Within HSE06 on r2SCAN geometries, an O atom (bonded to 2 In and 1 Ga; 3.92 Å from the defect) at an O vacancy holding one H (charge +1; as H on metal; the missing O was bonded to 2 In, 1 Ga and 1 Zn; nearest metals In at 2.0 Å, Zn at 2.2 Å, In at 2.8 Å, Ga at 3.3 Å and Ga at 3.5 Å) in a-InGaZnO<sub>4</sub> model prepared by cooling at 270 K/ps (remark: such values missed their lab check; a learned potential made the glass; includes a lasting rearrangement of the glass) is found to have a quadrupole coupling C_Q of ¹⁷O of 4.50 MHz.